| formula | symmetry | case | theory | remark | result |
|---|---|---|---|---|---|
| gaseous Mo(OAc)2⁻ | - | sextet, anion of: bis(acetato)molybdenum | r²SCAN-D4//ωB97X-D3(BJ) | a ground state's spin is unsure | ΔE_elec (quartet − sextet) 0.10 eV |
| hydroxylated m-ZrO2(-111) surface (4.5 bridging OH/nm²) | - | reaction MoCl5 → MoCl4* + Cl* at a full inhibitor layer of aniline (bound by aniline + OH* → C6H6N* + H2O; 2.3 per nm²), 10 Pa gas pressure, 1.33 nm² cell | transition-state theory on optB88-vdW//r²SCAN+rVV10 | not checked against measurements; an unconfirmed saddle; other bonds change too; the product can fall back, so it assumes a further step that takes 1 s; with estimated vibrations | log10(net TOF / s⁻¹) at 250 °C, without competing reactions -1.3; log10(net TOF / s⁻¹) at 400 °C, without competing reactions -1.4; log10(net TOF / s⁻¹) at 550 °C, without competing reactions -3.4 |
| α-Al2O3 | R-3c | Ir on Al's site, net spin 1 μB at charge -3 and 0 μB at charge -4 | HISS | one charge is never the lowest (negative U); an unsure charge correction; this method missed its lab check | E(-3/-4) - E_VBM 7.27 eV; E_CBM - E(-3/-4) 2.18 eV |
| the gas-phase reaction Si(OCH3)3(CH2CH2CH3) + SiF(OSiH3)3 → SiF(OCH3)2(CH2CH2CH3) + Si(OCH3)(OSiH3)3 | - | second reactant: a molecular model of a fluoride; surface modeled: silica | transition-state theory with Eckart tunneling on PW6B95-D3(BJ)//ωB97X-D3(BJ) | not checked against measurements; part of the path wasn't followed, so the barrier may be higher | base-10 logarithm of the limiting high-pressure rate constant k_∞ in cm³ molecule⁻¹ s⁻¹ at 100 °C -26.4; base-10 logarithm of the limiting high-pressure rate constant k_∞ in cm³ molecule⁻¹ s⁻¹ at 200 °C -24.6; base-10 logarithm of the limiting high-pressure rate constant k_∞ in cm³ molecule⁻¹ s⁻¹ at 300 °C -23.4; base-10 logarithm of the limiting high-pressure rate constant k_∞ in cm³ molecule⁻¹ s⁻¹ at 400 °C -22.4 |
| clean Cu(111) | - | reaction HfCp(NMe2)3 → Hf(C5H5)(NMe2)2* + NMe2* (HfCp(NMe2)3 = (cyclopentadienyl)tris(dimethylamido)hafnium) at a full inhibitor layer of pyrrole (bound by pyrrole → C4H4N* + ½ H2; 4.0 per nm²), 1.48 nm² supercell | r²SCAN+rVV10 | an unconfirmed saddle; the inhibitors move aside, over an unknown barrier | Bader charge on the reacting Hf atom in the transition state 2.39 e; Bader charge on the reacting N atom in the transition state -1.13 e |
| RuAl (CsCl prototype), Σ3 (111)[1-10] symmetric tilt grain boundary, W on Ru site | - | one segregated atom for every 0.62 nm² of boundary | DFT-PBEsol | not checked against measurements; the fracture surfaces are metastable | Rice-Wang change in work of separation per solute atom, solute left in its as-cleaved position (negative if embrittling) -0.31 eV |
| amorphous Ga2O3 | - | Ga atom (neighbours O at 1.86, 1.89, 1.89, 1.97 and 2.04 Å; nearest metal Ga at 2.93 Å; 2.09 Å from the defect) at an O vacancy (charge +2; the missing O was bonded to 3 Ga; nearest metals Ga at 2.1 Å, Ga at 2.1 Å, Ga at 2.3 Å, Ga at 2.7 Å and Ga at 3.1 Å) | DFT-r2SCAN | not checked against measurements; a learned potential made the glass; without the cell's charged background, about 0.2 eV higher per unit of positive charge; with the core hole its sign may differ | Ga 1s binding energy shift in the initial-state approximation, relative to the Ga mean in the pristine film 0.23 eV; defect-induced initial-state shift in the Ga 1s binding energy of the same atom 0.67 eV |
| amorphous SiO_x (x = 1.75) in a supercell of composition Si40O70 | - | reaction Si-O + HF → Si-F + H-O of one molecule with one Si-O bond, at one 1.63 Å bond picked as typical, with the attacked Si bonded to 3 O and 1 Si, and the leaving O to 2 Si at an angle of 147° to the bond, before the molecule comes | r²SCAN+rVV10 | the glass is a bond-switching model | attacked-Si Bader charge 2.40 e; q_Bader(leaving O) -1.64 e |